{"compound": "Co7H", "space_group": "R-3m", "system": "(0001) surface, another cut", "method": "DFT (PBEsol)", "E_surf [J m⁻²]": 1.64}
{"compound": "AsF5", "space_group": "I4/m", "system": "(121) surface", "method": "r²SCAN+rVV10", "E_surf [J m⁻²]": 0.08}